α-cristobalite SiO2(101) surface with 4.9 single silanol groups per nm², band of the Si-O stretch of OH bonded to Si (mixed with the motion of the slab's own bonds; the higher in wavenumber of 2 such; one mode per cell) at the reacting site after the step Hf-O-H* + ZrCl4 → Hf-O-ZrCl3* + HCl (earlier: HfCl4 binds at O-H and loses Cl as HCl, then H2O replaces the grafted group's Cl with OH, releasing HCl (three times)), cell covering 1.6 square nanometres by DFT (PBEsol) (remark: not checked against measurements; the product may have lower forms; rough, from few k-points) -> per-cell infrared absorption intensity summed over x and y in the surface plane 23 km/mol
H/Si(100)-(2×1) at 1 ML coverage (one H on each dimerized Si), band of the Si-H stretch of SiH bonded to three Si (4 modes per cell) at the reacting site before the step Si-H* + SiCl4 → Si-SiCl3* + HCl, cell covering 1.2 square nanometres by r2SCAN+rVV10 (remark: not checked against measurements; this method's intensities are noisy on Si and Ge, and weak ones by twofold or more) -> IR intensity per cell with the field normal to the surface 75 km/mol
hydroxylated monoclinic HfO2(-111) slab carrying 2.3 bridging and 2.3 terminal OH groups per square nanometer, band of the skeletal bend at N bonded to two C, Hf and Si (mixed with the skeletal bend at Si bonded to two C, N and O; one mode per cell) at the reacting site after the step O-H* + SiMe2(NMe2)2 → O-SiMe2(NMe2)* + HNMe2, cell covering 1.3 square nanometres by DFT (PBEsol) (remark: not checked against measurements; the product may have lower forms) -> IR intensity per cell with the field normal to the surface 2.0 km/mol
AlN(0001) with a full mixed monolayer on the first-layer Al atoms (75% NH2, 25% NH3), band of the N-H stretch of hydrogen-bonded NH2 bonded to Al (3 modes per cell), cell covering 1.0 square nanometres by r2SCAN+rVV10 (remark: not checked against measurements; the slab has an unscreened polarization field) -> IR intensity per cell with the field normal to the surface 0.1 km/mol
hydroxylated α-Al2O3(0001) slab bearing 15.3 bridging OH per square nanometer of surface, band of the scissor of SiH2 bonded to Cl and O (mixed with the wag of SiH2 bonded to Cl and O; one mode per cell) at the reacting site after the step O-H* + SiH2Cl2 → O-SiH2Cl* + HCl, cell covering 1.4 square nanometres by DFT (PBEsol) (remark: not checked against measurements; the product may have lower forms; rough, from few k-points) -> per-cell infrared absorption intensity summed over x and y in the surface plane 0.4 km/mol
bare beta-Si3N4 (0001), band of the rock of CH3 bonded to N (mixed with the rock of CH3 bonded to C; the 3rd highest in wavenumber of 3 such; 3 modes per cell) at the reacting site after the step Hf(NEtMe)4 → Hf(NEtMe)3* + NEtMe*, cell covering 1.5 square nanometres by r2SCAN+rVV10 (remark: not checked against measurements; the product may have lower forms) -> IR intensity per cell with the field normal to the surface 2.2 km/mol
clean Si0.25Ge0.75(001)-2×1, band of the bend of SiH bonded to two Cl and Si (the higher in wavenumber of 2 such; one mode per cell) at the reacting site after the step SiH2Cl2(g) → SiHCl2* + H* (at the two atoms of one dimer (bare Si and bare Si)), 2.5 nm² cell by DFT (PBEsol) (remark: not checked against measurements; the product may have lower forms; rough, from few k-points) -> per-cell infrared absorption intensity summed over x and y in the surface plane 52 km/mol
bixbyite In2O3(111) hydroxylated to 3.4 bridging OH groups per nm², band of the O-H stretch of OH bonded to three In (one mode per cell) at the reacting site after the step O-H* + MoO2Cl2 → O-MoO2Cl* + HCl, cell covering 1.8 square nanometres by r2SCAN+rVV10 (remark: not checked against measurements; the product may have lower forms) -> IR intensity per cell with the field normal to the surface 19 km/mol